Computed values

When AlEt3 adsorbed on bare Si(100), with buckled dimers (p(2×2)) (non-dissociative adsorption, θ = 0.85 nm⁻²) is calculated with r2SCAN+rVV10 (remark: at best metastable, as a reacted form is lower in r2SCAN+rVV10), the net charge of the adsorbed species by Bader partitioning is 0.06 e and the vacuum level shift ΔE_vac due to adsorption is -0.22 eV.